[DFT (r2SCAN)] TmPt2Si2 in I4/mmm, (112) surface: work function Φ = 4.5 eV